Simulation summary

compound  symmetry  functional  remark  net moment [μB/atom]
LuYCo10  P6/mmm  DFT (PBE)  -  1.19
BaIrGe  P213  DFT (PBE)  -  0.00
Ti3Co4GeSi2  P3m1  DFT (r2SCAN)  -  0.00
BaBeSiO4  Cm  PBE0  -  0.00
SrLaCuFeO5  P4mm  r2SCAN+U  -  0.00
iron oxyfluoride  Pmn21  DFT (PBE)  -  0.00
disodium cyanamide  C2/m  hybrid DFT (HSE06)  -  0.00
ReFeP  Pnma  DFT (r2SCAN)  -  0.00
La2Ir2Zn  C2/c  DFT (r2SCAN)  -  0.00
CeIr2B2  I4/mmm  DFT (r2SCAN)  -  0.18
ZrCuSi2  P4/nmm  DFT (r2SCAN)  -  0.00
NdRh6PbB2  Fm-3m  DFT (r2SCAN)  4f moments left out  0.00
LiCo(CO3)2  R-3  r2SCAN+U  -  0.00
BaSrCaN2  P3m1  DFT (r2SCAN)  -  0.00
Na2MnCl6  R-3  r2SCAN+rVV10  -  0.33
AcBiFe2O6  Imm2  r2SCAN+U  -  0.00